Calculated properties

crystal	symmetry	system	theory	phonon thermal conductivity along c at 300 K from Boltzmann transport calculations with the HSE06 hybrid functional [W/m·K]	observed
Cd2SeS	P3m1	temperature: 300	HSE06 hybrid DFT	10.53	-
MgZnS2	I-42d	temperature: 300	HSE06 hybrid DFT	15.62	-
antifluorite K2O	-	temperature: 300	HSE06 hybrid DFT	3.70	-
SiPS	Pnma	temperature: 300	HSE06 hybrid DFT	6.48	-
CaB2O4	C2/c	temperature: 300	HSE06 hybrid DFT	2.53	-
ZnAl3ZrN5	R3m	temperature: 300	HSE06 hybrid DFT	10.06	-
ordered Sn0.5Ge0.5O2	Cmmm	temperature: 300, grain: 20	HSE06 hybrid DFT	40.15	-
Be3V2O8	C2	temperature: 300	HSE06 hybrid DFT	9.23	-
tetragonal ZrO2	-	temperature: 300, grain: 20	HSE06 hybrid DFT	3.81	thermal conductivity = 2.5 W/(m K) (tetragonal, ceramic, 293 K, Y2O3-stabilised (Y-TZP))
Sr10(AsO4)6(O2)	P-3	temperature: 300	HSE06 hybrid DFT	0.95	-
BeSiN2	Pmc21	temperature: 300	HSE06 hybrid DFT	179.99	-
Ag6Cd3Sb4Se9S3	R3	temperature: 300	HSE06 hybrid DFT	0.54	-
BiMgVO5	P2_1/c	temperature: 300	HSE06 hybrid DFT	2.73	-
Y2GeO5	Pnma	temperature: 300	HSE06 hybrid DFT	6.32	-
HgGa2O4	Pnma	temperature: 300	HSE06 hybrid DFT	3.62	-
4H-ZnS	-	temperature: 300	HSE06 hybrid DFT	29.82	ZnS (cubic, F-43m): thermal conductivity = 26.6 W/(m K) (single crystal, 298 K)
NaCuO2	C2/m	temperature: 300	HSE06 hybrid DFT	5.04	-
Na2NiO2	Cmc2_1	temperature: 300	HSE06 hybrid DFT	3.11	-
chalcopyrite BeGeN2	-	temperature: 300	HSE06 hybrid DFT	91.68	-
Al2SiO5	Imm2	temperature: 300	HSE06 hybrid DFT	26.56	Al2SiO5 (sillimanite, Pnma): thermal conductivity = 9.1 W/(m K) (293 K)
ordered Ge0.5Si0.5O2	Cmmm	temperature: 300	HSE06 hybrid DFT	70.03	-
RbCuO	I4/mmm	temperature: 300	HSE06 hybrid DFT	1.49	-
Na2PtO2	Immm	temperature: 300	HSE06 hybrid DFT	7.21	-
Hg2Sb2O7	C2/c	temperature: 300	HSE06 hybrid DFT	2.49	-